DFT results

DFT (PBEsol) gives Nb4 Ti4 Zn1 (100) (space group I4/mmm, tetragonal) (4.7 Å film) a work function of 3.70 eV.
HSE12s gives Ba4 Ga1 O1 (space group Pmn21, orthorhombic) a density of states within about 0.4 eV of the Fermi level of 0.792 states/eV per atom.
optPBE-vdW gives a Cd substitutional on Pd in Au7 Pd1 (space group Fm-3m, cubic) (1 in 4) a substitution energy of -0.12 eV.
SevenNet-0 (machine-learned potential) gives In1 S1 Te1 (100) (space group Cmcm, orthorhombic) (7.8 Å film) a surface energy of 0.37 J/m².
DFT (PBEsol) gives Ti2In (space group Cmcm) (remark: without LO-TO splitting) a top optical phonon of 268 cm⁻¹.
DFT (PBEsol) predicts that Ag4 Sb1 Sn1 (101) (space group P4/mmm, tetragonal) (13.6 Å film) has a mean distance to the nearest neighbour of 2.790 Å, a distance between the film's outermost nuclei of 11.76 Å and a shortest distance between two atoms of 2.733 Å.
r2SCAN50 predicts that Ag4 As4 Rb8 S15 Se1 (space group P1, triclinic) has a computed widest gap near the Fermi level of 5.254 eV and a computed gap between filled and empty levels of 5.254 eV.
DFT (PBEsol) gives a neutral missing Sn atom in Li2 Mn1 Se4 Sn1 (space group I-4, tetragonal) (32-atom cell, from the pure elements) a defect formation energy of 3.93 eV.